MgZn$_{2}$S$_{2}$Se [Imm2], (1 0 0)-oriented surface, t$_{film}$ = 7.8 Å; BEEF-vdW; electron affinity 3.81 eV
BaPt4Al4 [I4/m], (101) surface, 8.2 Å film; DFT (r2SCAN); surface energy 1.43 J/m²
Sr$_{3}$Ir$_{2}$Ga$_{4}$ [C2/m]; optB88-vdW; density of states within about 0.4 eV of the Fermi level 0.592 states/eV per atom
ScNi$_{2}$P$_{2}$ [P$\bar{3}$m1], scandium-site tantalum (TaSc), on 1 of 6 sublattice sites; DFT (PBEsol); substitution energy 1.31 eV
La$_{2}$Pt$_{4}$NiGa$_{3}$ [P$\bar{4}$m2]; DFT (r2SCAN); lattice constant a 4.170 Å; lattice constant c 10.88 Å
BaTa6O16 [Amm2], P substituting for O (site 10 of 10), 6.25% P; DFT (r2SCAN); computed widest gap near the Fermi level 1.165 eV; computed gap between filled and empty levels 1.165 eV
BiSb$_{3}$Se$_{4}$Te$_{2}$ [Cm], sheet, layer number N = 1; r²SCAN+D3(BJ); cleavage energy 0.31 J/m²
ZrRh$_{2}$ [Pnma], (1 0 0)-oriented surface, t$_{film}$ = 11.1 Å; DFT (PBEsol); computed band gap 0.00 eV
RbHg2InTe4 [I222], (010) surface, 4.4 Å film; DFT (r2SCAN); ionization energy 5.56 eV
Ba3Hf3AsP5 [Cm]; DFT (PBEsol); bulk modulus 76 GPa
CuPd$_{6}$AuSn$_{4}$ [P$\bar{3}$m1], (10$\bar{1}$0)-oriented surface, t$_{film}$ = 7.8 Å; hybrid DFT (HSE06); work function 4.53 eV
Ba3Ti2PbO9 [P-3m1], neutral Ba interstitial, 30-atom cell, from the pure elements; optB88-vdW (remark: doubtful: it includes the strain energy of another functional's geometry); formation energy 5.59 eV